Calculated properties

Gd-Pd-Sn compound GdPdSn2 (space group P4/nmm) by LDA (VWN) → net magnetization 1.77 μ_B/atom
SbSc3Te2 (space group C2/c) by PET-OMat-S (machine-learned potential) → polycrystalline shear wave velocity 2.261 km s⁻¹, elastic-constant Debye temperature TD 254.9 K
NiAs-type CrS, at the lattice parameters of TiS by MS-PBEl → net magnetization 1.70 μ_B/atom
tantalum titanium carbide TaTi2C (space group Cmmm) by PET-OMat-S (machine-learned potential) → ΔEf -0.44 eV/atom
barium scandium bismuth nitride Ba2ScBiN6 (space group P4/mmm), +2.4% strain along [110], no Poisson relaxation by PBEsol → density of states N(E) averaged over approximately EF ± 0.2 eV 1.069 states/eV per atom, energy relative to the unstrained structure 4.036 meV/atom, tension-positive uniaxial stress 3.373 GPa
In2Ga2BAs5 (space group R3m) by MS0 → density of states N(E) averaged over approximately EF ± 0.2 eV 0.029 states/eV per atom
ordered Sn0.375Si0.625C (space group P3m1), P = 1 GPa by r²SCAN+rVV10 → density of states N(E) averaged over approximately EF ± 0.4 eV 0.170 states/eV per atom
high-pressure O3U by r²SCAN → static dielectric constant κ 24.3
BeCu2ZrS4 (space group Ama2) by PBEsol → ΔEf -0.90 eV/atom
As2Ba3N (space group P-62m) by PBEsol → ΔEf -0.80 eV/atom
lead magnesium fluoride PbMgF4 (space group Cmcm) by PBEsol → electron band mass 0.74 m₀
MoS5Se3W2Zr (space group Pm), [100] axis strained uniaxially by +0.5% by GFN1-xTB (tight binding) (remark: doubtful: it relaxed to a cell whose proportions differ from the given one's by over 8%) → theoretical E_gap 0.03 eV
Co-Ag compound Co7Ag (space group P-6m2), +2.4% strain along [11-20], no Poisson relaxation by EAM (force field) → energy relative to the unstrained structure 4.559 meV/atom, tension-positive uniaxial stress 4.934 GPa
ordered Sn0.5Si1.5O3 (space group R3) by r²SCAN+rVV10 → elastic constant C33 50.39 GPa, elastic constant C44 6.05 GPa, Poisson's ratio νH in the Hill approximation 0.293
K2NiF4-type Ca2GeO4, under biaxial strain of +1.5% in the (100) plane, other dimensions fixed by WC → electron band mass 0.40 m₀
Cd2SnGeAs4 (space group Fmm2) by vdW-DF-cx → density of states N(E) averaged over approximately EF ± 0.4 eV 0.167 states/eV per atom